Q: What does rev-vdW-DF2 give for CH2CHCHCCH2* -> CH2CCHCCH2* + H* on PtSi(011) with Si termination, in the b < a < c setting?
A: The C-H bond length in the transition state (breaking bond) is 1.85 Å, the magnitude of the imaginary frequency at the transition state in the rigid-slab approximation is 578 cm-1, the total net Bader charge of the adsorbed species in the TS geometry is -1.22 e and the zero-point energy correction to the forward activation energy is -0.16 eV.

Task: estimate the ωB97M-V//ωB97X-D3(BJ) result for the gas-phase dissociation Si(O)HMe → SiHMe + O (remark: not checked against measurements).
Answer: bond strength (BDE, 0 K) 6.40 eV

Q: What does PBEsol ΔSCF on HSE06 geometries give for an O atom (bonded to 2 Si at 1.63 Å with an angle of 128°; 3.4 Å from the defect's centre; 4.7 Å into the amorphous SiO2 from the interface) at a Si dangling bond (backed by three O) (charge 0; spin moment 1 μB; 3.1 Å into the amorphous SiO2 from the interface) in a stack of SiO2/Si(001) interface (remark: atoms' shifts narrowly missed their lab check; one small model of the interface)?
A: The O 1s chemical shift due to initial-state effects, relative to the same atom in the defect-free system is 0.01 eV and the final-state term of ΔE_B(O 1s) relative to the same atom in the defect-free model is -0.01 eV.

Q: What does HSE06 hybrid DFT give for the complex formed by N substituting for As and a Ga-site vacancy in GaAs (charge -1, spin 1, about Cs symmetry, nucleus: As with 3 Ga at 2.44 to 2.46 Å, with the most spin, mean of 2 alike) (remark: the isotropic part lacks core polarization; in a test radical the isotropic part was over 25% off the all-electron value)?
A: The smallest-magnitude principal value of the ⁷⁵As hyperfine tensor is 124 MHz, the intermediate-magnitude principal value of the ⁷⁵As hyperfine tensor is 127 MHz and the ⁷⁵As hyperfine principal component A_zz (largest in magnitude) is 349 MHz.

Task: estimate the r2SCAN+rVV10 result for a freestanding (110)-oriented monoclinic HfO2 (P21/c) thin film with a thickness of 6 cation layers (uncovered surfaces) (remark: not checked against measurements).
Answer: effective coordination number (ECoN) of cation layer 1, counted from the surface (average of the two surfaces) 5.3, effective coordination number (ECoN) of cation layer 2, counted from the surface (average of the two surfaces) 6.5 and effective coordination number (ECoN) of cation layer 3, counted from the surface (average of the two surfaces) 6.7

Task: estimate the r2SCAN meta-GGA result for wurtzite GaN with Mg on 8.33% of the cation sites and O on 8.33% of the anion sites (stress-free, one quasi-random Ga44Mg4N44O4 cell, single domain) (remark: the same calculation in r2SCAN+rVV10 missed its lab check).
Answer: piezoelectric coefficient d33 3.1 pm/V, piezoelectric coefficient d31 -1.6 pm/V, piezoelectric coefficient d15 -3.3 pm/V and piezoelectric strain coefficient d33,f of a laterally clamped film, along c 2.25 pm/V

Task: estimate the HSE06 ΔSCF on r2SCAN geometries result for an O atom (neighbours Ga at 1.94 Å (which has 4 O), Zn at 2.00 Å (4 O), In at 2.17 Å (5 O), In at 2.25 Å (5 O); 1.8 Å from the defect) at an O vacancy (charge +2; the missing O was bonded to 2 In and 1 Ga; nearest metals Ga at 1.7 Å, In at 2.5 Å, In at 2.7 Å, Zn at 3.1 Å and In at 3.4 Å) in a-InGaZnO4 at a low density of 4.75 g/cm³ (remark: not checked against measurements; a learned potential made the glass; without the cell's charged background, about 0.2 eV higher per unit of positive charge).
Answer: XPS chemical shift ΔE_b of the O 1s level relative to its mean in the defect-free film 0.72 eV

Task: estimate the DFT (PBEsol) result for Pb at the Σ5 (210)[001] symmetric tilt grain boundary in fcc Cu (one solute atom per 0.86 nm²) (remark: the same calculation in r2SCAN missed its lab check).
Answer: solute segregation energy to the lowest-energy site from a substitutional site in bulk Cu (negative if bound) -1.19 eV

Q: What does r2SCAN meta-GGA give for the V_N–He complex in TaN (P-6m2) (He coordinated by 2 N and 4 Ta)?
A: The smallest ħω of the three localized He modes in a rigid host lattice is 49 meV, the He vibrational energy ħω (middle of three modes, frozen host lattice) is 52 meV and the highest vibrational mode energy ħω of He (host atoms fixed) is 84 meV.

Task: estimate the LAK on r2SCAN geometries result for an O atom (bonded to 4 In; 3.24 Å from the defect) at an O vacancy holding one H (charge -1; as H on metal; the missing O was bonded to 3 In; nearest metals In at 2.0 Å, In at 2.0 Å, In at 2.2 Å, In at 3.3 Å and In at 3.8 Å) in amorphous indium zinc oxide with an atomic In:Zn ratio of 2:1 (remark: such values missed their lab check; a learned potential made the glass; the structure isn't a minimum in HSE06; it may ionize in a larger cell; metals trap two of the electrons, and in HSE06 such forms are almost never as stable as charge +1; includes a lasting rearrangement of the glass).
Answer: nuclear quadrupole coupling constant C_Q of ¹⁷O 2.06 MHz

Q: What does rev-vdW-DF2 give for the step in which adsorbed CCH2CH2CCCH2CHC and adsorbed O react to give adsorbed CCH2CH2CCCHCHC and adsorbed OH on Ru(0001) (remark: not checked against measurements)?
A: The reaction energy E_rxn, non-interacting separate adsorbates is 0.57 eV.

Q: What does scalar-relativistic CCSD(T) give for an isolated system of one neutral sulfur atom and one neutral tungsten atom (lowest state found, impact parameter b = 0, vs. E_cm) (remark: not checked against measurements)?
A: The distance of closest approach at 1000 eV is 0.580 Å.

Q: What does rev-vdW-DF2 give for MoI adsorbed on Si-terminated hexagonal MoSi2(10-11)?
A: The net atoms-in-molecules (AIM) charge of the adsorbate is -0.10 e, the work function change upon adsorption at one adsorbate per 1.07 nm² is 0.07 eV and the highest adsorbate normal-mode frequency (harmonic approximation) is 288 cm-1.

Task: estimate the rev-vdW-DF2 result for CH3CHCH2* dissociation to CH3CHCH* + H* on the TiN(100) surface exposing both N and Ti (remark: this method missed its lab check).
Answer: activation energy from the adsorbed reactant 1.46 eV and transition-state energy relative to the gas-phase reactant 0.93 eV

Task: estimate the r2SCAN+rVV10 result for Ti(NMe2)4 adsorbed on bare Mo(110) (associative (non-dissociative) adsorption at 0.89 nm⁻²) (remark: this method missed its lab check).
Answer: adsorption energy (negative if bound) -3.53 eV

Task: estimate the PBE0-D3(BJ)/SMD//B3LYP-D4 with no outer waters result for the aqueous equilibrium [SiF3(OH)2]⁻ + HF ⇌ [SiF4(OH)]⁻ + H2O (remark: not checked against measurements, and ωB97M-V/SMD's mean absolute error on binding constants is 8.1 log units).
Answer: logarithmic equilibrium constant log K at 25 °C 6.7